Simulation summary

W (110), bare, ethanol adsorbed, 1.13 nm² cell | r2SCAN+rVV10 | nearest-neighbour distance from the molecule's O to surface W: 2.19 Å | net Bader charge on the adsorbed molecule: 0.00 e